Calculated properties

| Compound | Symmetry | Case | Theory | Remark | Result |
|---|---|---|---|---|---|
| bixbyite indium sesquioxide | - | In-site Ag (Ag_{In}), 6-fold O-coordinated In site, mean distance 2.19 Å, total magnetic moment 1 μB for q = +1 and 0 μB for q = 0, metastable configuration for q = +1 | HSE | the host also self-traps holes; such energies were too low in their lab check | E_em for hole capture at q = 0 (vertical, if radiative) 0.07 eV; Franck-Condon photoionization energy for hole release from charge +1 1.52 eV |
| cubic BP (boron phosphide) | F-43m | interstitial copper at a coherent (111) twin boundary, rotational twin, net charge +1, vs. its bulk ground-state site on whichever side of the polar twin plane is lower in energy | PBEsol on rescaled r2SCAN geometries (VASP) | not checked against measurements; uncertain by about 0.005 eV from the potential step across the fault | site energy at 2.3 Å from the fault center toward the cation face, next to 4 B 0.043 eV; relative energy of the site coordinated by 4 B, 3.0 Å from the fault centre towards the anion-terminated face -0.001 eV |
| non-crystalline In–Ga–Zn oxide with [In]:[Ga]:[Zn] = 3:2:1 | - | Zn atom (bonded to 4 O; 2.63 Å from the defect) at an O vacancy (charge 0; the missing O was bonded to 1 In, 1 Ga and 1 Zn; nearest metals In at 1.8 Å, Ga at 2.5 Å, Zn at 2.6 Å, Zn at 2.7 Å and In at 3.3 Å) | r²SCAN | not checked against measurements; a learned potential made the glass; it may ionize in a larger cell; with the core hole its sign may differ | initial-state Zn 1s core-level shift (CLS) from the mean Zn binding energy in the defect-free film 0.02 eV; Zn 1s binding energy shift in the initial-state approximation, relative to the same atom without the defect 0.17 eV |
| indium aluminum arsenide In3AlAs4 | P-43m | bismuth-on-aluminum substitution, ordered alloy | r2SCAN+rVV10 | - | number of unpaired electrons (q = +2) 0.0; number of unpaired electrons (q = +1) 1; number of unpaired electrons (q = 0) 0.0; on-site magnetic moment of Bi in the +1 charge state, integrated over the PAW sphere -0.01 μ_B |